hexagonal Gd2O3 in P-3m1, no. 164 (applied [11-20]–[1-100] shear of +1.8%) was studied in DFT-PBEsol, where its net magnetic moment μ equals 2.80 μ_B/atom.
triclinic C6H8Cl6Cu2N4 in P-1, no. 2 was studied in r2SCAN+D3(BJ) (remark: not the ground state), where its net magnetic moment μ equals 0.08 μ_B/atom.
orthorhombic MnFe4Pt3Pd4 in Pmmm, no. 47 (applied [100]–[010] shear of +4.5%) was studied in DFT-HSE06 (remark: not the ground state), where its net magnetic moment μ equals 1.70 μ_B/atom.
orthorhombic Ir2Co3PtAl2 in Pmmm, no. 47 (+1% biaxial strain parallel to (001), zero out-of-plane strain) was studied in DFT-HSE06, where its net magnetic moment μ equals 0.88 μ_B/atom.
tetragonal Pr2Fe2O3Se2 in I4/mmm, no. 139 (under biaxial strain of +1.5% in the (001) plane) was studied in v2-sregTM (remark: doubtful: the run may have ended in a false, metastable or unconverged electronic or spin state), where its net magnetic moment μ equals 1.25 μ_B/atom.
Within mBEEF, tetragonal MnPt7 in I4/mmm, no. 139 is found to have a net magnetic moment μ of 0.00 μ_B/atom.
Ti9Mn3CN2 in P-3m1 was studied in optPBE-vdW, where its net magnetic moment μ equals 0.48 μ_B/atom.
cubic Co8Mn3FeGa4 in Pm-3m, no. 221 was studied in DFT-HSE06, where its net magnetic moment μ equals 1.47 μ_B/atom.
Within rSCAN, trigonal BiCo2F9 in P321, no. 150 is found to have a net magnetic moment μ of 0.67 μ_B/atom.
Within LDA+U+SOC, rhombohedral Mn3WO6 in R-3, no. 148 (uniaxially strained by -0.5% along [11-20]) (remark: not the ground state) is found to have a net magnetic moment μ of 1.50 μ_B/atom.
Within DFT-PBEsol, rhombohedral Nb4Mo2Co7 in R3m, no. 160 (under biaxial strain of +2.4% in the (0001) plane) is found to have a net magnetic moment μ of 0.14 μ_B/atom.
HfMo2CrN4 in P3m1 was studied in MGGAC, where its net magnetic moment μ equals 0.34 μ_B/atom.